DFT results

We ran DFT-r2SCAN on tetragonal Ti2Rh4GaSb (space group P4/mmm, No. 123) (along: 0 0 1) and found that its ideal tensile strength along c is 26.0 GPa and its tensile strain at the peak stress is 24 %.